Computed values

Within PBEsol, tetragonal AlGa2P2As (space group I-4m2) (remark: doubtful) is found to have a me* of 0.14 mₑ. cubic ZnTe (-2.4% (001) biaxial strain) was studied in revPBE+D3(BJ), where its me* equals 0.10 mₑ. Experiment gives unstrained ZnTe (F-43m) an electron mass of 0.124 m_e. Within PBEsol, hexagonal ZnKP (space group P-6m2) (constrained to the KZnAs lattice) is found to have a me* of 0.08 mₑ. NaN3 (space group R-3m) (+3% uniaxial strain along [11-20]) was studied in r2SCAN (remark: doubtful: the cells may differ in a second way, such as a distortion that only some of them made, so their differences needn't come from the stated change), where its me* equals 1.04 mₑ. Within r2SCAN, trigonal AlGaN2 (space group P3m1) (+2% (11-20) biaxial strain) is found to have a me* of 0.23 mₑ. zinc-blende ZnSe (space group F-43m) (+1% uniaxial strain along [001]) was studied in LDA, where its me* equals 0.08 mₑ. In the lab, unstrained ZnSe (zincblende, F-43m) shows an electron mass of 0.14 m_e (300 K). Within GLLB-SC, rhombohedral InNaO2 (space group R-3m) (-2.25% uniaxial strain parallel to [0001]) is found to have a me* of 0.37 mₑ. ilmenite-type MgGeO3 (space group R-3) (at 8 GPa) was studied in LDA, where its me* equals 0.37 mₑ. zinc-blende GaP (space group F-43m) (+1.6% biaxial strain in the (001) plane) was studied in PBE, where its me* equals 0.09 mₑ. As measured, unstrained GaP (zincblende, F-43m) has an electron mass of 0.35 m_e (X minimum). w-BN (space group P6_3mc) ([11-20], [0001] shear strain component = +1.5%) was studied in revPBE, where its me* equals 0.43 mₑ. rhombohedral NaNGeO (space group R3m) was studied in LDA (remark: doubtful: the gap is so narrow that the bands may be inverted), where its me* equals 0.21 mₑ. Within r2SCAN, B1 BaS (+1% (001) biaxial strain) (remark: doubtful) is found to have a me* of 0.45 mₑ. Within PBEsol, tetragonal Ga2InP3 (space group I-4m2) (constrained to the InAl2P3 lattice) is found to have a me* of 0.09 mₑ. Within r2SCAN, trigonal GaYScN3 (space group P3m1) (constrained to the ScInGaN3 lattice) is found to have a me* of 0.36 mₑ. Within GFN1-xTB (tight binding), zinc blende SiGe (+0.5% (001) biaxial strain) (remark: doubtful: the gap is so narrow that the bands may be inverted) is found to have a me* of 0.32 mₑ. Within PBE, zinc blende AlP (space group F-43m) is found to have a me* of 0.33 mₑ.